| formula | symmetry | system | method | remark | result |
|---|---|---|---|---|---|
| BaBi2O6 | Fddd | (010) surface, 8.1 Å film | DFT-HSE06 | - | mean NN distance 2.107 angstrom; extent of the slab's atomic coordinates along the surface normal 6.474 angstrom; shortest interatomic distance 1.943 angstrom |
| AgCu3Al6 | P3m1 | - | SOGGA | - | N(E) within ~0.4 eV of EF 0.277 states/eV per atom |
| ZrCuGe | Pnma | Ti-on-Zr substitution (Ti_Zr), 1 in 8 | DFT-HSE06 | - | N(E) within ~0.4 eV of EF 0.334 states/eV per atom |
| Mn2Cr3FeO8 | R-3m | neutral vacancy on the O sublattice (V_O) (next to 3 Cr and 1 Mn), 28-atom cell | PBEsol+DMFT | - | largest persistent d-electron local moment in the paramagnet 4.832 μ_B; largest instantaneous d-electron local moment 4.850 μ_B |
| Mg6RhBi2 | P-62m | (10-10) facet, 7.0 Å film | DFT-HSE06 | - | N(E) within ~0.2 eV of EF 0.136 states/eV per atom |
| Ti5Rh4Pt | P4/mmm | (110) facet, 4.1 Å film | DFT-HSE06 | - | work function 4.18 eV |
| ScOBr | - | neutral Sc-on-Br antisite defect (Sc_Br) in a sheet, 24-atom cell | HSE12 | doubtful | IP 2.97 eV |
| Sr2CuP2O8 | C2/m | - | DFT-HSE06 | not the ground state | volume 14.3 Å³/atom |
| Ta12S23Br | P31m | - | r²SCAN+D3(BJ)-ATM | - | N(E) within ~0.4 eV of EF 0.536 states/eV per atom |
| 2H-NbS2 | - | Zn-on-Nb substitution (Zn_Nb), 1 in 8 | r²SCAN+D3(BJ) | - | lattice parameter along the a axis 3.340 angstrom; c lattice constant 11.96 angstrom; doped-site bond distance d_avg, averaged over the 6 nearest neighbours 2.525 angstrom; ΔV_atom/V_atom 0.479 % |
| BaSnNb2O8 | C2/m | (110) facet, 10.0 Å film | DFT-HSE06 | - | calculated min. direct gap 5.426 eV |
| Ru3CoNi2 | Cm | (010) facet, 5.2 Å film | DFT-r2SCAN | - | magnetic moment per atom 0.67 Bohr magnetons per atom |